Simulation summary

a free-standing (101) film of 8 cation layers cut from polar orthorhombic (Pca21) HfO2, polar axis c, with 1 × (O added as a peroxide) on each face per 36 Å² cell | PBEsol on r2SCAN+rVV10 geometries (remark: not checked against measurements; includes the effect of the field from its faces' net charge; the bare film is only metastable; it may have no barrier to the lower form; only metastable) | adsorption energy per O atom as peroxide, relative to the bare film and O2 (negative if favorable): -0.469 eV
freestanding (001)-oriented Hf0.5Zr0.5O2 thin film 6 cation layers thick, cut from the ferroelectric orthorhombic Pca2_1 phase, polar direction c, Hf/Zr/Hf/Zr plane sequence, per 26 Å² cell the positive face gains 1 F⁻ and the negative face has as many O replaced with F | one-shot HSE06 on r2SCAN+rVV10 orbitals and geometries (remark: not checked against measurements; rough, as the bare film leaves this phase) | ΔE_rxn per surface charge pair for bare slab + HF → modified slab + H2O: -1.031 eV